First-principles data

We ran r2SCAN+rVV10 on the Sc5Si3(0001)/WSi2(110) interface and found that its work of separation per unit area is 2.96 J/m², its d_min (film–substrate) is 2.56 Å and its CPD is -0.0921 eV.
When Mo0.75W0.25Se2 on MoSeS is calculated with r2SCAN+rVV10, the interlayer adhesion energy is 17.4 meV Å⁻², the vertical distance between the layers is 3.46 Å and the interfacial dipole is -0.0585 eV.
When the YN(100)/polar orthorhombic ZrO2(110) interface, lattice match 2 is calculated with r2SCAN+rVV10, the work of separation per unit area is 1.22 J/m², the d_min (film–substrate) is 2.20 Å and the interfacial dipole is -0.432 eV.
We ran r2SCAN+rVV10 on P63mc GaN(10-10) on Immm Na2PtO2(011) and found that its work of separation per unit area is 1.68 J/m², its d_min (film–substrate) is 2.10 Å and its interfacial dipole is 3.86 eV.
We ran r2SCAN+rVV10 with HSE06 band edges on a film of MgO(100) on FeGa3(101), lattice match 2 and found that its VBO (MgO relative to FeGa3) is -3.13 eV and its CBO (MgO relative to FeGa3) is 2.64 eV.
When the MnSb(10-10)/BaZrO3(110) interface is calculated with r2SCAN+rVV10, the d_min (film–substrate) is 2.19 Å and the interfacial dipole is 1.54 eV.
We ran r2SCAN+rVV10 with HSE06 band edges on a Mg(10-10)/AlGaN2(010) [wurtzite (10-10)] Schottky contact (remark: this method failed a lab check: a barrier's change between two metals on one substrate) and found that its n-type SBH is 2.22 eV and its p-type SBH is 2.17 eV.
When Fm-3m CaF2(111) on Fm-3m Na2Te(111) is calculated with r2SCAN+rVV10, the work of separation per unit area is 0.259 J/m², the d_min (film–substrate) is 2.27 Å and the interfacial dipole is -0.0537 eV.
When the (310) surface of T2-Ta5SiB2 is calculated with r²SCAN, the electron work function is 4.36 eV.
When the LiBr(110)/Ga2Se3(010) interface is calculated with r2SCAN+rVV10, the work of separation per unit area is 0.670 J/m², the d_min (film–substrate) is 2.46 Å and the interfacial dipole is -0.0255 eV.
When CuYO3 [Pbcm, #57] is calculated with r2SCAN+U, the D_calc is 5.51 g/cm3 and the formation energy with respect to competing phases is 39 meV/atom.
When a film of MgO(100) on rhombohedral CuAlO2(01-12) is calculated with r2SCAN+rVV10 with HSE06 band edges, the VBO (MgO relative to CuAlO2) is -2.20 eV and the CBO (MgO relative to CuAlO2) is 1.00 eV.